{"formula": "MgIr2O4", "sg": "Fd-3m", "xc": "GGA-PBEsol", "calculated smallest direct gap [eV]": 1.026}